| formula | symmetry | case | functional | remark | result |
|---|---|---|---|---|---|
| monoclinic Ba2LaNbO6 | C2/m, #12 | point defect W_Nb, under the most favorable growth conditions for the defect | r2SCAN with HSE06 band edges | further charges may be stable | formation energy at the VBM for charge state +1 -3.40 eV; formation energy at the VBM for charge state 0 0.32 eV; formation energy at the VBM for charge state -1 5.04 eV |
| monoclinic Hf3O3N2 | Cm, #8 | point defect V_O, lattice site 2a (0.81 0 0.32), growth environment most favourable for its incorporation | r2SCAN with HSE06 band edges | further charges may be stable | formation energy at the VBM for charge state +2 -2.80 eV; formation energy at the VBM for charge state +1 -0.72 eV; formation energy at the VBM for charge state 0 2.09 eV |
| kermesite (antimony oxysulfide) | - | point defect S_Sb, 2i site at (0.01, 0.16, 0.13), under the growth conditions most favorable for the defect | r2SCAN+rVV10 with HSE06 band edges | - | formation energy at the VBM for charge state +1 1.01 eV |
| tetragonal SrAgSF | P4/nmm, #129 | point defect Cl_S, under the most favorable growth conditions for the defect | r2SCAN with HSE06 band edges | further charges may be stable; The perfect crystal gains by a distortion that a defect or a carrier set off in another calculation, so it is probably unstable at 0 K, and these numbers are for the undistorted form | formation energy at the VBM for charge state +1 -0.16 eV |
| La3ONS2 | C2/m | O on S's site, site 4i at 0.21 0 0.16, in the growth that favours it most | r2SCAN with HSE06 band edges | - | formation energy at the VBM for charge state 0 0.87 eV |
| orthorhombic NaTa3O8 | Ibam, #72 | point defect Mn_Ta, Wyckoff 8j, (x, y, z) = (0.24, 0.26, 0), defect E_f minimized over growth conditions | r2SCAN with HSE06 band edges | - | formation energy at the VBM for charge state +2 0.94 eV; formation energy at the VBM for charge state +1 1.51 eV |
| InGaN2 | Pmc21 | Fe on Ga's site, in equilibrium with the phases into which the crystal would decompose | r2SCAN with HSE06 band edges | - | formation energy at the VBM for charge state +3 -0.40 eV; formation energy at the VBM for charge state +2 -0.42 eV; formation energy at the VBM for charge state +1 -0.18 eV |
| orthorhombic Ba2Bi2O7 | Imma, #74 | point defect Bi_Ba, Wyckoff position 4a at (0, 0, 0), chemical potentials set by the host's decomposition phases | r2SCAN with HSE06 band edges | further charges may be stable; Its formation energy is below zero at every Fermi level, so either the crystal takes up this defect in bulk, or a competing phase that would limit it isn't listed | formation energy at the VBM for charge state +1 -1.69 eV; formation energy at the VBM for charge state 0 -0.27 eV |
| ZrO2 | Pca21 | interstitial Cu, in the growth that favours it most | r2SCAN with HSE06 band edges | further charges may be stable | formation energy at the VBM for charge state +1 0.28 eV |
| Ruddlesden–Popper Ba3Zr2O7 | - | point defect Nb_Zr, under the most favorable growth conditions for the defect | r2SCAN with HSE06 band edges | further charges may be stable | formation energy at the VBM for charge state +1 -3.82 eV; formation energy at the VBM for charge state -1 4.80 eV |
| Cd3O2S | Cc | O vacancy, site 4a at 0.41 0.26 0.64, in the growth that favours it most | r2SCAN with HSE06 band edges | further charges may be stable | formation energy at the VBM for charge state +2 -1.98 eV; formation energy at the VBM for charge state +1 -0.89 eV; formation energy at the VBM for charge state 0 0.24 eV |
| orthorhombic La2NBr2F | Ibam, #72 | point defect V_Br, under the most favorable growth conditions for the defect | r2SCAN with HSE06 band edges | - | formation energy at the VBM for charge state 0 0.43 eV |